We ran r2SCAN+rVV10 on trigonal GeBi4Te7 (#164) (-2% biaxial strain parallel to (0001)) and found that its mean atomic volume is 33 Å³ per atom. We ran DFT-HSE06 on rhombohedral CdZnIn4O8 (#160) (-0.8% biaxial strain parallel to (0001)) and found that its softest optical mode frequency at q = 0 (negative if unstable) is 84.73 cm^-1. We ran r2SCAN+D3(BJ) on OsOBr2 (Immm) and found that its mean atomic volume is 21 Å³ per atom. We ran DFT-r2SCAN on Cs2PdBr4 (I4/mmm) and found that its enthalpy of formation is -1.5 eV/atom.